Simulation summary

- N on O's site near the interface of amorphous SiO2 on amorphous InGaZnO4, 6.3 Å into the amorphous InGaZnO4 from interface 2: DFT (r2SCAN) (remark: one site in one model; the glass itself may hold the carrier; includes a wider rearrangement of the stack; an unsure charge correction; the same calculation in HSE06 missed its lab check) E(+3/+2) − E<sub>V</sub>, with E<sub>V</sub> of amorphous InGaZnO<sub>4</sub> 1.26 eV